A loss peak (mostly the O-H stretch of weakly hydrogen-bonded OH bonded to Si; the higher in wavenumber of 2 such) in the infrared difference spectrum (after less before, reacting groups only, field normal to the surface, 20 cm-1 line width) of the step O-H* + O-MoCl4* → (O)2MoCl3* + HCl (earlier: MoCl5 binds at O-H and loses Cl as HCl) on amorphous SiO2 with 4.1 OH/nm² (A_cell = 1.5 nm²) was studied in r²SCAN+rVV10 (remark: not checked against measurements; one small patch, and a learned potential made the glass; the product may have lower forms), where its I_IR lost per cell (one line of equal height) equals 82 km/mol.